DFT results

* O diffusion along the Σ5 (310)[001] symmetric tilt grain boundary in fcc Cu: PBEsol (remark: the same calculation in r2SCAN missed its lab check) ΔE for moving the solute from its most stable bulk Cu site to the segregation site (negative = downhill) -1.04 eV